DFT results

Calculations on $\mathrm{V_{O}}$ in Bi$_2$TeO$_6$ (space group P2$_1$/c) (site 4e at 0.14 0.09 0.22) with r2SCAN with HSE06 band edges (remark: further charges may be stable) yield a transition level above valence band (+2/0) of 2.18 eV and a transition level below conduction band (+2/0) of 2.73 eV.
With r²SCAN, we obtain for the (10$\bar{1}$0) surface plane of Ca$_3$SeS$_2$ (space group P$\bar{3}$m1) (top layer Ca (out of CaS), then S (out of CaS) and CaSe) an outer atoms move out from slab middle (Ca) of -0.47 Å.